{"compound": "O vacancy with added F near the interface of SiO2 on relaxed Si0.5Ge0.5(001)", "system": "a-SiO2 side of interface 1, d = 0.0 Å", "method": "HSE06", "remark": "one site in one model; shallow levels aren't counted; its depth differs with its charge", "most stable defect charge state with the Fermi energy at the valence-band maximum of Si0.5Ge0.5 [e]": 1, "stable charge state at the CBM of Si0.5Ge0.5 [e]": -1}